DFT-r2SCAN gives KNiV3O9 (space group R3, no. 146) a largest atomic spin magnetic moment of 1.660 μB.
DFT (LDA) predicts that AlCu (space group Pm-3m, no. 221) (at 8 GPa) has a near-Fermi-level density of states (DOS, window half-width ≈ 0.2 eV) of 0.307 states/eV per atom.
optB88-vdW gives Mn3SnN (space group R-3m, no. 166) ((0001)-plane biaxial strain: +1.6%) a computed electronic band gap of 0.0 eV.
r2SCAN+rVV10 predicts that Ti2TaNbRu4 (space group P4/mmm, no. 123) (remark: doubtful) has a near-Fermi-level density of states (DOS, window half-width ≈ 0.2 eV) of 0.763 states/eV per atom.